First-principles data

HSE06 run on orthorhombic PtZr6N4 in #63 finished: theoretical energy band gap = 0.0 eV
HSE06 run on Li5TlO4 in P42/nmc finished: theoretical energy band gap = 3.3 eV
HSE06 run on monoclinic LiAgPu2S4 in #10 finished: theoretical energy band gap = 1.7 eV
HSE06 run on CaMgSc4O8 in R3m finished: theoretical energy band gap = 5.7 eV
HSE06 run on Tl2PtBrCl5 in I4mm finished: theoretical energy band gap = 2.3 eV
r2SCAN+U run on monoclinic La2MgVO6 in #14 finished: theoretical energy band gap = 1.2 eV
HSE06 run on orthorhombic RbVO2(SO4) in #19 finished: theoretical energy band gap = 3.1 eV
HSE06 run on tetragonal NiRh2Pt in #123 finished: theoretical energy band gap = 0.0 eV
HSE06 run on orthorhombic Rb3VTe2Se2 in #42 finished: theoretical energy band gap = 1.7 eV
r2SCAN run on monoclinic Y2Ni2Ga in #15 finished: theoretical energy band gap = 0.0 eV
HSE06 run on tetragonal Ag6MnSe4 in #121 finished: theoretical energy band gap = 0.1 eV
HSE06 run on monoclinic Ca2Ga2GeO7 in #4 finished: theoretical energy band gap = 5.0 eV
GW (G0W0 from r2SCAN) run on triclinic Sr3Al4O9 in #2 finished: theoretical energy band gap = 6.7 eV
HSE06 run on C12H14N2O6S in C2/c finished: theoretical energy band gap = 4.9 eV
HSE06 run on YbNi2P2 in I4/mmm finished: theoretical energy band gap = 0.0 eV
HSE06 run on trigonal TiVCl6 in #162 finished: theoretical energy band gap = 1.5 eV
r2SCAN+rVV10 run on triclinic Sc(NH3)3Cl3 in #2 finished: theoretical energy band gap = 4.6 eV
HSE06 run on hexagonal CsVI3 in #194 finished: theoretical energy band gap = 3.7 eV
HSE06 run on Fe2CoPt4Cu in P4mm finished: theoretical energy band gap = 0.0 eV
r2SCAN run on orthorhombic Sr3RhAg2 in #62 finished: theoretical energy band gap = 0.0 eV
HSE06 run on monoclinic C12H8Br2O4S2 in #15 finished: theoretical energy band gap = 2.7 eV
HSE06 run on monoclinic Ca2Ni2Ge in #15 finished: theoretical energy band gap = 0.0 eV
HSE06 run on monoclinic Cu2HgI3Br in #8 finished: theoretical energy band gap = 1.7 eV
r2SCAN+rVV10 run on triclinic Gd6IrI10 in #2 finished: theoretical energy band gap = 0.2 eV
HSE06 run on monoclinic LiTaAs2O6 in #5 finished: theoretical energy band gap = 5.1 eV
HSE06 run on Cu(IO3)(OH) in Pnma finished: theoretical energy band gap = 4.1 eV
r2SCAN run on YNiRh2Si2 in Imma finished: theoretical energy band gap = 0.0 eV
r2SCAN run on monoclinic In2GaSn2 in #12 finished: theoretical energy band gap = 0.0 eV
HSE06 run on monoclinic MnIn2Zr2Se6 in #12 finished: theoretical energy band gap = 0.5 eV
r2SCAN+rVV10 run on rhombohedral Rb2ScInBr6 in #148 finished: theoretical energy band gap = 2.4 eV
HSE06 run on triclinic Ca2P2O7·2H2O in #2 finished: theoretical energy band gap = 7.0 eV
HSE06 run on tetragonal LaNiP in #109 finished: theoretical energy band gap = 0.0 eV